Calculated properties

HfTiSn2S8 in C2/m
functional: HSEsol
remark: doubtful: it includes the strain energy of another functional's geometry
TiSnS4–HfSnS4 mixing energy (Imma endmembers as reference): 2.481 meV per atom